compound; space group; method; density of states within about 0.2 eV of the Fermi level [states/eV per atom]
VTi3CN3; P4mm; vdW-DF2; 0.582